According to TASK, Rh4As4SO3 (Cm) has a mean electron mass of 0.70 electron masses.

According to r2SCAN, CaCl$_6$MgTl$_2$ (R$\bar{3}$, No. 148) has a mean electron mass of 0.60 electron masses.

At the HSE06 level, Zn4SSeTe2 (I-42m, tetragonal) shows a mean electron mass of 0.15 electron masses.

According to r2SCAN+D4, Mg4ZnS5 (R3m) has a mean electron mass of 0.27 electron masses.

According to r2SCAN, Lu$_3$O$_4$S$_3$Sc (Amm2, No. 38) has a mean electron mass of 0.31 electron masses.

At the r2SCAN+SOC level, Hg$_2$MgTe$_4$Zn (P3m1, No. 156) (remark: doubtful: the gap is so narrow that the bands may be inverted) shows a mean electron mass of 0.04 electron masses.

At the PBEsol level, BeCdSSe (Pmm2, No. 25) shows a mean electron mass of 0.18 electron masses.

According to PBEsol, Cs$_2$Li$_2$SSe (P4mm, No. 99) (remark: doubtful) has a mean electron mass of 0.62 electron masses.

At the r2SCAN level, La$_2$MgO$_6$Si (R$\bar{3}$, No. 148) shows a mean electron mass of 0.89 electron masses.

At the LDA level, Mg$_5$OSe$_4$ (I$\bar{4}$m2, No. 119) shows a mean electron mass of 0.17 electron masses.

At the PBEsol+U level, Au$_2$Cs$_3$P$_2$Rb (Pm, No. 6) shows a mean electron mass of 0.38 electron masses.

According to r2SCAN, Cu$_4$Se$_4$Ti (I$\bar{4}$2m, No. 121) has a mean electron mass of 0.88 electron masses.

At the rMGGAC level, LiNa$_2$PSe$_4$ (I$\bar{4}$, No. 82) shows a mean electron mass of 0.68 electron masses.

According to r2SCAN, Ge$_2$MgO$_5$ (Cmcm, No. 63) has a mean electron mass of 0.32 electron masses.

According to r2SCAN, Be$_4$KLi$_2$NaPSb$_3$ (Cm, No. 8) has a mean electron mass of 0.46 electron masses.

At the PBEsol level, F$_6$OsRb (R$\bar{3}$m, No. 166) shows a mean electron mass of 5.26 electron masses.

At the PBEsol level, AlGa$_4$N$_5$ (R3m, No. 160) shows a mean electron mass of 0.18 electron masses.

At the PBEsol level, BaCaO2 (P6_3/mmc, hexagonal) shows a mean electron mass of 0.71 electron masses.

At the LDA level, Ba$_2$CdO$_6$W (I4/m, No. 87) shows a mean electron mass of 1.87 electron masses.

According to AK13, Lu$_2$O$_5$Ti (C2/c, No. 15) (remark: doubtful) has a mean electron mass of 4.14 electron masses.

According to BEEF-vdW, OSZn$_2$ (I$\bar{4}$2d, No. 122) has a mean electron mass of 0.15 electron masses.

At the r2SCAN level, Ca6ZrS8 (Fm-3m) shows a mean electron mass of 0.66 electron masses.

At the TASK level, Al$_2$GaIn$_3$Sb$_6$ (P3m1, No. 156) shows a mean electron mass of 0.06 electron masses.

According to TASK, CsSnH (P21/m) has a mean electron mass of 0.25 electron masses.

At the LDA level, GeHfO$_3$ (R3m, No. 160) shows a mean electron mass of 0.63 electron masses.

At the HISS+SOC level, Ag4Ti2SeSTe4 (Cm) shows a mean electron mass of 0.85 electron masses.

According to SCAN+rVV10, AgBeNaSe$_4$Si (I$\bar{4}$, No. 82) has a mean electron mass of 0.19 electron masses.

According to PBEsol, YCuSe2 (C2/m) has a mean electron mass of 0.69 electron masses.

At the r2SCAN+D3(BJ) level, Cl$_8$Ge$_3$Si (Pm, No. 6) shows a mean electron mass of 0.31 electron masses.

At the PBEsol level, LiNbO3-type MgO$_3$Si shows a mean electron mass of 0.43 electron masses.

According to PBEsol, KTiO3 (C2/m) has a mean electron mass of 1.20 electron masses.

At the AM05 level, Br$_4$Cu$_2$Zn (P$\bar{4}$2m, No. 111) shows a mean electron mass of 0.26 electron masses.